DFT results

According to GGA-PBEsol, N5 Sr2 Zr2 (space group P4/mmm) has a lowest optical phonon at the zone centre (negative if imaginary) of 73.91 cm⁻¹.